Calculated properties

CCSD(T)//ωB97X-D3(BJ) run on gaseous CoCl2(AsH3), name: (arsine)dichlorocobalt (remark: not checked against measurements) finished: VIE = 9.40 eV, electron affinity (vertical) = 1.95 eV, adiabatic electron affinity = 2.11 eV, anion VDE = 2.37 eV
PBE0-D3(BJ)//ωB97X-D3(BJ) run on gaseous WHF2, name: difluorohydridotungsten (remark: not checked against measurements; a ground state's spin is unsure) finished: VIE = 8.75 eV, first adiabatic ionization energy = 8.23 eV, electron affinity (vertical) = 0.80 eV, adiabatic electron affinity = 1.01 eV, anion VDE = 1.52 eV
r²SCAN-D4//ωB97X-D3(BJ) run on gaseous MoBr5, name: molybdenum pentabromide (remark: not checked against measurements) finished: VIE = 8.43 eV, electron affinity (vertical) = 3.21 eV, adiabatic electron affinity = 3.94 eV, anion VDE = 3.83 eV
B2GP-PLYP-D3(BJ)//ωB97X-D3(BJ) run on gaseous GaMe2(OEt), name: ethoxodimethylgallium (remark: not checked against measurements) finished: VIE = 9.69 eV, first adiabatic ionization energy = 8.78 eV
ωB97M-V//ωB97X-D3(BJ) run on gaseous Al(NMe2)2, name: bis(dimethylamido)aluminium (remark: not checked against measurements) finished: VIE = 7.06 eV, first adiabatic ionization energy = 6.14 eV, electron affinity (vertical) = 0.84 eV, adiabatic electron affinity = 1.28 eV, anion VDE = 1.58 eV
PBE0-D3(BJ)//ωB97X-D3(BJ) run on gaseous MoO2Cl2(AsH3), name: (arsine)dichlorodioxomolybdenum (remark: not checked against measurements) finished: VIE = 10.15 eV, first adiabatic ionization energy = 8.96 eV, electron affinity (vertical) = 1.56 eV, adiabatic electron affinity (optimised anion fragmented but still loosely held together) = 2.66 eV, vertical photodetachment energy of the anion (loosely associated fragments) = 3.19 eV
ωB97M-V//ωB97X-D3(BJ) run on gaseous Ta(NH2)2, name: diamidotantalum (remark: not checked against measurements) finished: VIE = 6.67 eV, electron affinity (vertical) = 0.08 eV, adiabatic electron affinity = 0.22 eV, anion VDE = 0.33 eV
PBE0-D3(BJ)//ωB97X-D3(BJ) run on gaseous Si(NH2)(NMe2), name: amido(dimethylamido)silicon (remark: not checked against measurements) finished: VIE = 8.31 eV, first adiabatic ionization energy = 7.76 eV
PBE0-D3(BJ)//ωB97X-D3(BJ) run on gaseous In(SiH3), name: (silyl)indium (remark: not checked against measurements) finished: VIE = 7.38 eV, first adiabatic ionization energy = 7.10 eV, electron affinity (vertical) = 0.71 eV, adiabatic electron affinity = 0.78 eV, anion VDE = 0.80 eV
B2GP-PLYP-D3(BJ)//ωB97X-D3(BJ) run on gaseous Mg(NH2)(NEtMe), name: amido(ethylmethylamido)magnesium (remark: not checked against measurements) finished: VIE = 7.39 eV, first adiabatic ionization energy = 7.13 eV, adiabatic electron affinity = 0.23 eV, anion VDE = 0.85 eV
ωB97M-V//ωB97X-D3(BJ) run on gaseous RhBr(CO)3, name: bromotricarbonylrhodium (remark: not checked against measurements) finished: VIE = 9.12 eV, first adiabatic ionization energy = 8.85 eV, electron affinity (vertical) = 1.05 eV, adiabatic electron affinity = 1.52 eV, anion VDE = 2.48 eV
B2GP-PLYP-D3(BJ)//ωB97X-D3(BJ) run on gaseous BaS, name: barium monosulfide (remark: not checked against measurements) finished: VIE = 6.57 eV, first adiabatic ionization energy = 6.31 eV, electron affinity (vertical) = 0.72 eV, adiabatic electron affinity = 0.82 eV, anion VDE = 0.80 eV
PBE0-D3(BJ)//ωB97X-D3(BJ) run on gaseous SiF2(NiPr2), name: (diisopropylamido)difluorosilicon (remark: not checked against measurements) finished: VIE = 7.81 eV, first adiabatic ionization energy = 6.72 eV, electron affinity (vertical) = 0.69 eV, adiabatic electron affinity = 1.61 eV, anion VDE = 2.45 eV
PBE0-D3(BJ)//ωB97X-D3(BJ) run on gaseous AlH(SiH3), name: hydrido(silyl)aluminium (remark: not checked against measurements) finished: VIE = 7.51 eV, first adiabatic ionization energy = 6.71 eV, electron affinity (vertical) = 0.91 eV, adiabatic electron affinity = 1.42 eV, anion VDE = 1.79 eV
B2GP-PLYP-D3(BJ)//ωB97X-D3(BJ) run on gaseous TaCl4(OtBu), name: (tert-butoxo)tetrachlorotantalum (remark: not checked against measurements) finished: VIE = 10.26 eV, first adiabatic ionization energy = 9.50 eV, electron affinity (vertical) = 1.59 eV, adiabatic electron affinity = 1.89 eV, anion VDE = 2.18 eV
ωB97M-V//ωB97X-D3(BJ) run on gaseous P(NH2)2, name: diamidophosphorus (remark: not checked against measurements) finished: VIE = 6.68 eV, first adiabatic ionization energy = 5.92 eV, adiabatic electron affinity = 0.32 eV, anion VDE = 0.76 eV